First-principles data

An O atom (neighbours Zn at 1.92 Å (which has 4 O), In at 2.00 Å (4 O), In at 2.08 Å (5 O); 2.39 Å from the defect) at an O vacancy (charge +2; the missing O was bonded to 3 In; nearest metals In at 2.4 Å, In at 2.6 Å, In at 2.9 Å, Zn at 3.1 Å and In at 4.0 Å) in low-density a-InGaZnO4 model with ρ = 4.75 g·cm⁻³ (1 eV broadening applied, energy calibrant: measured ZnO peak) was studied in LAK with a full core hole on r2SCAN geometries (remark: such values missed their lab check; a learned potential made the glass), where its onset of the O K-edge absorption (where the cross-section reaches 0.25 Mb) equals 530.41 eV, its centroid of the O K-edge absorption (over 528 to 548 eV) equals 538.30 eV, its peak energy of the O K-edge absorption (1st of 4 peaks) equals 530.6 eV, its peak energy of the O K-edge absorption (2nd of 4 peaks) equals 534.0 eV, its peak energy of the O K-edge absorption (3rd of 4 peaks) equals 535.4 eV and its peak energy of the O K-edge absorption (4th of 4 peaks) equals 543.7 eV.